Calculated properties

W_Ni at the Σ5 (310)[001] STGB of CsCl-type NiAl, one solute per 0.78 nm² of boundary area; r2SCAN meta-GGA (remark: not checked against measurements; the host has moments that may be an artifact); as-cleaved fracture-surface segregation energy relative to substitutional solute in bulk NiAl (negative = attractive) 0.14 eV
Cl replacing Al at the coincidence-site interface joining the (110) face of NiAl to the N-terminated (000-1) face of wurtzite AlN, areal solute density 1/0.93 nm⁻², commensurate 8:11 surface cells, θ = 12.4°, ε(AlN) = 3.7%, -2.7%; r2SCAN meta-GGA (remark: not checked against measurements; an idealized interface, with no sites tried inside the AlN; the conductor would break within itself first); bulk-to-free-surface segregation energy of a substitutional solute, bulk NiAl to NiAl fracture surface (negative ⇒ segregation favoured) -5.98 eV
Mn substituting for Ni at the coincidence interface of NiAl(110) with bcc Ta(110), one solute atom per 0.70 nm², matched at 2:3 surface cells, rotated by 0°, Ta strained by 0.1% and 0.1%; r2SCAN meta-GGA (remark: not checked against measurements; an idealized interface, with no sites tried inside the Ta; the conductor would break within itself first); E<sub>seg</sub>^FS from substitutional bulk NiAl to the Ta fracture surface (negative = favorable) -0.04 eV
Ru-for-Al substitution at the NiAl(110)‖bilayer-graphene coincidence interface, 1 solute per 1.04 nm², 9:20 surface-cell coincidence, twist 30°, graphene strain 0.8% and -1.2%; r2SCAN+rVV10 (remark: not checked against measurements; an idealized interface, with no sites tried inside the graphene); bulk-to-free-surface segregation energy of a substitutional solute, bulk NiAl to NiAl fracture surface (negative ⇒ segregation favoured) -0.02 eV